Calculated properties

bare ruthenium(0001), reaction [C3H4F3S]* + Ru(EtCp)2 → EtCp* + [C3H4F3S]Ru(EtCp) (Ru(EtCp)2 = bis(ethylcyclopentadienyl)ruthenium) at a full inhibitor layer of CF3C2H4SH (bound by CF3C2H4SH → C3H4SF3* + ½ H2; 5.7 per nm²), 1.57 nm² of surface per supercell
functional: optB88-vdW//r2SCAN+rVV10
remark: not checked against measurements; an inhibitor lifts off the surface, over an unknown barrier; includes a rearrangement of the surface; its electronic state is in doubt; the top may be a constrained point on the way into the layer
ETS relative to the separated reactants: 6.66 eV

amorphous HfO2 with 6.7 OH per nm², reaction Hf(NMe2)4 → HfC8H24N4(H)* (in which the surface's O-H bond parts, with what it took from the surface in brackets; Hf(NMe2)4 = tetrakis(dimethylamido)hafnium) at a full inhibitor layer of benzoic acid (bound by PhCOOH + OH* → C7H5O2* + H2O; 5.0 per nm²), less one molecule per cell,, 1.19 nm² cell
functional: r2SCAN+rVV10
remark: not checked against measurements; from a constrained structure, not a true saddle; one patch of a glass that a learned potential made
ETS relative to the separated reactants: 0.60 eV
reaction barrier from the adsorbed state: 1.36 eV